formula, symmetry, functional, remark, energy of mixing from GaAl3B2N6 and GaSc3B2N6 in the Cm structure [meV/atom]
ordered Ga₀.₅ScAl₀.₅BN₃, Cm, PBE, doubtful: the cell and its end members may not have kept one structure, 16.30